Compound & Case & Theory & Remark & Result \\
\hline
gas-phase reaction MoO2Cl2 → MoOCl2 + O & - & rev-vdW-DF2//PBE0-D3(BJ) & not checked against measurements & heat of reaction, ΔH, at 298 K 674.5 kJ mol⁻¹ \\
Ar–V pair (neutral atoms, isolated) & lowest state found, a positive value means V is the positive end of the dipole & scalar-relativistic r2SCAN & - & net electric dipole at a pair distance of 1.1 Å 0.54 D; net electric dipole at a pair distance of 1.2 Å 0.84 D; net electric dipole at a pair distance of 1.3 Å 0.69 D; net electric dipole at a pair distance of 1.4 Å 0.34 D; net electric dipole at a pair distance of 1.5 Å -0.08 D; net electric dipole at a pair distance of 1.6 Å -0.51 D \\